Calculated properties

PBEsol run on Si: silicon with 2 Si and 1 Sn added, structure 23d033 finished: energy relative to the starting structure = -0.93 eV